First-principles data

- Ta4CoP in P4/mcc: DFT (r2SCAN) density of states within about 0.4 eV of the Fermi level 0.645 states/eV per atom
- La2CoNiCu2Si4 in P4mm, (110) plane strained biaxially by +3%, remaining dimensions unchanged: DFT-PBEsol reflectance at 589 nm 46.07 %, refractive index at 589 nm 2.557, extinction coefficient at 589 nm 2.513, refractive index at 193 nm 1.609, extinction coefficient at 193 nm 2.284
- UCo2Ni2In in P-4m2: DFT (LDA) (remark: doubtful: it includes the strain energy of another functional's geometry) energy relative to the Imm2 order -3.273 meV/atom
- beta-AgGaO2: hybrid DFT (HSE06) longest distance from O to its first shell of neighbours 1.850 Å
- ZrVCu2Ga4 in P4mm: PET-OMat-S (machine-learned potential) volume 15.6 Å³ per atom
- Nb2PtLi3 in Pmm2, keeping the Nb2PtPd3 lattice: DFT (r2SCAN) density of states within about 0.2 eV of the Fermi level 0.603 states/eV per atom
- In4SbAs3Ge4S4 in R3m, keeping the In4SbAs3Sn4S4 lattice: DFT (r2SCAN) density of states within about 0.4 eV of the Fermi level 0.085 states/eV per atom
- FeCd2SeTe2 in C2/m: MACE-MPA-0 (machine-learned potential) bulk modulus 42 GPa
- HfIrCu in Cmcm: hybrid DFT (HSE06) computed band gap 0.00 eV
- HfRh4In2Si in P4/mmm, +1% biaxial strain in the (001) plane: hybrid DFT (HSE06) volume 15.7 Å³ per atom
- Nb2CoAl4 in Cm, FM spin arrangement: DFT (r2SCAN) magnetic moment 0.22 μB per atom
- MnSn2 in I4/mcm, ε_[001] = +1.6%, uniaxial: SevenNet-l3i5 (machine-learned potential) energy relative to the unstrained cell 1.624 meV/atom, uniaxial stress, positive in tension 1.561 GPa
- Pb2MnWO6 in Fm-3m: HSE12s magnetic moment 0.50 μB per atom
- Y4AsN2Se in P2/m: DFT-PBEsol lowest optical phonon at the zone centre (negative if imaginary) 123.3 cm⁻¹
- NpGa3 in P4/mmm, +1.5% uniaxial strain along [110]: hybrid DFT (HSE06) (remark: not the ground state) computed band gap 0.00 eV
- BaSrAu2S2Cl2 in P4mm: DFT-PBEsol electron effective mass 0.30 electron masses